DFT results

Calculations on V11Mo (space group Immm, no. 71) with HSE06 yield a density of states within about 0.4 eV of the Fermi level of 1.184 states/eV per atom.